DFT results

formula  case  method  peak pull-back force F_max(Ru) [eV/Å]  outward z-displacement of Ru at max. force [Å]  polar ejection angle θ as the Ru clears the surface [°]  E_∥ of Ru as it clears the surface [eV]  instantaneous kinetic energy of the substrate atoms as the Ru breaks clear [eV]  maximum substrate atom displacement at the moment of Ru escape [Å]
Ru(0001), with a quarter layer of O in hcp hollows (2×2)  recoil ejection of Ru from the surface, Ru given 8.108 eV along the outward surface normal, 9 Ru-Ru bonds to the rest of the surface, Δz = 1.23 Å below the highest atom, 1.01 nm² cell, 0 K, single run  r²SCAN molecular dynamics  2.90  1.63  2  0.00  0.20  0.08